DFT results

1. ScCuSe2 [P-3m1]: r²SCAN hole effective mass (harmonic mean over directions) 0.289 m₀
2. rhombohedral CdMgSSe [#160], -1.5% biaxial strain in the (0001) plane: MS-PBEl E(ε) − E(0) 3.874 meV/atom, average in-plane normal stress (+ tensile, − compressive) -1.427 GPa
3. rhombohedral Si₉C [#160]: HSE06 N(E) within ~0.2 eV of E_F 0.017 states/eV per atom
4. orthorhombic Cd₂Zn₂S₃Se [#35], +2.4% uniaxial strain along [010]: r²SCAN lowest zone-centre optic mode frequency (negative when imaginary) 53.69 cm-1, direction-averaged optical dielectric constant 5.759, static refractive index n(0) averaged over directions 2.400
5. CsLi2P [Pmmn]: PBEsol V/N 24 A^3/atom
6. orthorhombic TiTa₂Si₆ [#21]: r²SCAN+SOC N(E) within ~0.2 eV of E_F 0.226 states/eV per atom
7. 3R-niobium(IV) sulfide, +3% shear strain between [11-20] and [0001]: r²SCAN+D3(BJ) N(E) within ~0.2 eV of E_F 0.923 states/eV per atom, average electron speed at the Fermi level 2.192 10⁵ m/s, E(ε) − E(0) 0.584 meV/atom, shear stress 0.325 GPa
8. tetragonal Er₂SbO₂ [#139]: SevenNet-l3i5 (machine-learned potential) lowest zone-centre optic mode frequency (negative when imaginary) 54.59 cm-1
9. Co3NiF4Br4 [Cm]: HSE06 net magnetic moment μ 0.9 μB/atom
10. monoclinic Pb₃WO₆ [#12]: r²SCAN+rVV10 enthalpy of formation -1.8 eV per atom
11. orthorhombic MgSc₂O₄ [#63]: LDA m_e* 1.13 m₀
12. tetragonal Si₃Ge₂Sn [#119], -3.6% uniaxial strain along [001]: vdW-DF3-opt2 E(ε) − E(0) 8.295 meV/atom, applied uniaxial stress (σ > 0 for tension) -2.993 GPa